Crystal & System & Theory & Remark & Initial-state In 1s core-level binding energy shift relative to the In average in the defect-free film [eV] & Initial-state chemical shift of the In 1s XPS binding energy from the same atom's defect-free value [eV] \\
\hline
a-InZnO (In:Zn = 5:1) & In atom (bonded to 6 O; to 5 O without the defect; 2.47 Å from the defect) at interstitial H (charge -1; as a hydroxyl; nearest metals In at 2.5 Å, In at 2.5 Å, In at 2.6 Å, In at 2.9 Å and In at 2.9 Å) & DFT (r2SCAN) & not checked against measurements; a learned potential made the glass; the structure isn't a minimum in HSE06; it may ionize in a larger cell; metals trap two of the electrons, and in HSE06 such forms are almost never as stable as charge +1; includes a lasting rearrangement of the glass; without the cell's charged background, about 0.2 eV higher per unit of positive charge; with the core hole its sign may differ & 0.32 & 0.13 \\
a-InGaO (In:Ga = 2:1) & In atom (bonded to 6 O; 3.99 Å from the defect) at an O vacancy (charge +2; the missing O was bonded to 3 In; nearest metals In at 2.2 Å, In at 2.3 Å, In at 2.5 Å, In at 3.4 Å and In at 3.4 Å) & DFT (r2SCAN) & not checked against measurements; a learned potential made the glass; without the cell's charged background, about 0.2 eV higher per unit of positive charge; with the core hole its sign may differ & 0.41 & 0.04 \\
amorphous In-Ga oxide (In:Ga = 3:1) & In atom (neighbours O at 2.11, 2.14, 2.20, 2.21 and 2.39 Å; H at 1.85 Å; nearest metal Ga at 3.23 Å; 1.85 Å from the defect) at an O vacancy holding two H (charge 0; as two H on metals; the missing O was bonded to 3 In and 1 Ga; nearest metals Ga at 2.1 Å, In at 2.2 Å, In at 2.2 Å, In at 2.3 Å and In at 3.6 Å) & DFT (r2SCAN) & not checked against measurements; a learned potential made the glass; with the core hole its sign may differ & -0.18 & 0.07 \\